Computed values

BLYP run on TiSTe, nanosheet, uniaxial strain of +3% parallel to the shortest primitive vector, no Poisson relaxation (remark: doubtful) finished: conduction band minimum below the vacuum level = 4.62 eV
GGA-PBE run on InGaTe3, sheet (remark: doubtful) finished: conduction band minimum below the vacuum level = 5.20 eV
GGA-PBEsol run on Ba3ICl5, nanosheet, at the lattice parameters of Pb3ICl5 (remark: doubtful) finished: conduction band minimum below the vacuum level = 3.24 eV
GGA-PBE run on BiSbS3, nanosheet (remark: doubtful) finished: conduction band minimum below the vacuum level = 5.34 eV
GGA-PBE run on GaTe, sheet finished: conduction band minimum below the vacuum level = 3.88 eV
r²SCAN run on PbO, nanosheet finished: conduction band minimum below the vacuum level = 1.72 eV
GGA-PBE run on Hf2Se3S, sheet, -0.8% uniaxial strain along a shortest lattice vector finished: conduction band minimum below the vacuum level = 5.01 eV
GGA-PBE run on Sn2SSe, nanosheet finished: conduction band minimum below the vacuum level = 3.26 eV
LDA run on AlNbAs2Br2, nanosheet, +0.8% in-plane biaxial strain (remark: doubtful) finished: conduction band minimum below the vacuum level = 5.19 eV
GGA-PBE run on HfPt2SSe5, nanosheet, uniaxial Δa/a_0 = -1%, with a the shortest lattice vector (remark: doubtful) finished: conduction band minimum below the vacuum level = 4.73 eV
AM05 run on Si2AsP, nanosheet, -1% in-plane biaxial strain finished: conduction band minimum below the vacuum level = 3.60 eV
revPBE+D3(BJ) run on Sb4SSe2Te3, nanosheet (remark: doubtful) finished: conduction band minimum below the vacuum level = 4.22 eV
r²SCAN run on ScGe2SbS5, nanosheet, uniaxial strain of +2% parallel to the shortest primitive vector, no Poisson relaxation (remark: doubtful) finished: conduction band minimum below the vacuum level = 5.65 eV
PBE+D3(BJ) run on Ga2SeS, nanosheet (remark: doubtful) finished: conduction band minimum below the vacuum level = 3.87 eV
r²SCAN run on HfSn3Se6S2, nanosheet, -0.75% in-plane biaxial strain finished: conduction band minimum below the vacuum level = 5.80 eV
GGA-PBEsol run on MoSe2, nanosheet, -1% in-plane biaxial strain finished: conduction band minimum below the vacuum level = 3.75 eV